Computed values

Crystal & Space group & System & Functional & Remark & Result & observed \\
\hline
In₄AsP₃S₄ & Cm & - & DFT-r2SCAN & - & calculated E_gap 0.00 eV & - \\
Mg7In2 & P-31m & - & DFT-r2SCAN & - & volume 22.7 A^3/atom & - \\
YGaGe & P3m1 & neutral gallium antisite on the germanium site, 24 atoms per supercell & DFT-r2SCAN & - & electronic DOS in a window of about ±0.4 eV centered on the Fermi energy 0.188 states/eV per atom & - \\
MgCuO₂ & Cmme & neutral copper vacancy, 32-atom cell, μ_i = μ_i(pure element) & DFT-HSE06 & doubtful: it includes the strain energy of another functional's geometry & formation energy 1.11 eV & - \\
VPt₃Zn₂ & - & (110) film, ~8 Å thick ({110} of the parent tetragonal lattice), outermost Pt replaced by Ni & DFT-PBEsol & - & total magnetic moment per atom 0.10 Bohr magnetons per atom & - \\
NbPd₂ & I4/mmm & - & DFT-HSE06 & - & electronic DOS in a window of about ±0.2 eV centered on the Fermi energy 0.401 states/eV per atom; average Fermi velocity 5.220 10⁵ m/s & - \\
rutile VO₂ (101) surface & P4₂/mnm & 11.9 Å thick & DFT-HSE06 & doubtful: it includes the strain energy of another functional's geometry & E_surf 0.90 J/m2 & - \\
SnAu₂F₈ & - & sheet & r2SCAN+rVV10 & - & ionisation energy 9.27 eV & - \\
Ti4Fe3RuAl8 & P-43m & - & DFT-PBEsol & - & volume 13.5 A^3/atom & - \\
Au₅Ag₄Zn (101) surface & P4/mmm & 11.4 Å thick & DFT-HSE06 & - & calculated E_gap 0.00 eV & - \\
Mg₆MnGa₂ & - & (10-10) film, ≈14-Å-thick layer with the outermost Ga substituted by In, indices in the ordered crystal's lattice basis & DFT-r2SCAN & - & total magnetic moment per atom 0.44 Bohr magnetons per atom & - \\
ordered PtS₀.₄Se₀.₆Te & P3m1 & neutral tellurium vacancy (site 1 of 5), 60 atoms per supercell & HSE06+D3(BJ) & - & electronic DOS in a window of about ±0.4 eV centered on the Fermi energy 0.207 states/eV per atom & - \\
alpha-Gd₂S₃ (001) surface & - & 7.5 Å thick & DFT-HSE06 & - & maximum atom-resolved spin moment 7.008 Bohr magnetons & - \\
MgCuP (001) surface & P4/nmm & 6.1 Å thick & mTASK & - & ionisation energy 2.34 eV & - \\
orthorhombic MgSnN₂ (100) surface & - & 8.9 Å thick & MS1 & - & ionisation energy 4.77 eV & - \\
Al₃As₂Sb & Pmn2₁ & - & r2SCAN+rVV10 & - & directionally averaged hole effective mass (harmonic mean) 0.308 m_0 & - \\
MnNi₂Zn (110) surface & Fm-3m & 8.0 Å thick & CHGNet 0.3.0 (machine-learned potential) & - & E_surf 1.03 J/m2 & - \\
Ta2Pt3S2Se8 & C2/m & sheet, 1 layer & rVV10 & - & work function φ 5.34 eV & - \\
K₄AuCuAs₂ & C2/m & mercury-for-gold substitution, 1-in-4 replacement & DFT-r2SCAN & doubtful: the moment doesn't fit the electron count, so bands are partly filled on this k-mesh & total spin magnetic moment of the cell 0.750 Bohr magnetons; maximum atom-resolved spin moment 0.071 Bohr magnetons & - \\
delafossite AgInO2 & R-3m & Sc substituting for Ag, 1 in 7 & DFT-r2SCAN & - & substitution energy E_sub -2.45 eV & - \\
TiIr₃ (0001) surface & P6₃/mmc & 8.8 Å thick & HISS & - & calculated E_gap 0.00 eV & - \\
cubic CaF₂ & - & - & mBEEF & - & calculated widest gap in the density of states around E_F 8.419 eV; calculated HOMO-LUMO gap 8.419 eV & band gap = 12.2 eV \\
TaRhCu4 & F-43m & Pt substituting for Rh, 1 in 4 & DFT-HSE06 & - & electronic DOS in a window of about ±0.4 eV centered on the Fermi energy 0.287 states/eV per atom & - \\
PtSeTe & P-3m1 & sheet, 2L & DFT (LDA) & - & work function φ 5.29 eV & - \\
YSc₂Ni₃ & P4/mmm & - & optPBE-vdW & doubtful: it includes the strain energy of another functional's geometry & enthalpy of formation -0.50 eV/atom & - \\
CaCu₂Ge & P6₃/mmc & - & PET-MAD-S 1.6 (machine-learned potential) & - & single-crystal elastic constant C44 19.31 GPa; Poisson's ratio (Hill) 0.250; speed of sound (longitudinal, polycrystalline) 4.605 km s⁻¹; v_t (polycrystal) 2.660 km s⁻¹; Debye temperature (elastic) 332.6 K & - \\
USeO₅ & P2₁/m & phosphorus-for-oxygen substitution (site 1 of 3), 1-in-20 replacement & LDA+U & - & total spin magnetic moment of the cell 1 Bohr magnetons; maximum atom-resolved spin moment 0.314 Bohr magnetons & - \\
Tl₂HSBr (100) surface & P2₁/m & 6.0 Å thick & DFT-r2SCAN & - & E_surf 0.10 J/m2 & - \\
TiPtAuCu & I-4m2 & neutral copper antisite on the titanium site, 32 atoms per supercell & SG4 & - & electronic DOS in a window of about ±0.4 eV centered on the Fermi energy 0.585 states/eV per atom & - \\
Mn₃SiC & I4/mcm & - & DFT-r2SCAN & doubtful & volume 11.2 A^3/atom & - \\
dreyerite (BiVO₄) & - & silver-for-bismuth substitution, 1-in-8 replacement & DFT-r2SCAN & - & substitution energy E_sub 5.63 eV & - \\
Ca₂VO₃ & C2/m & neutral oxygen vacancy (next to 3 Ca and 3 V), 48 atoms per supercell & DFT-r2SCAN & - & total spin magnetic moment of the cell 0.000 Bohr magnetons; maximum atom-resolved spin moment 2.330 Bohr magnetons & - \\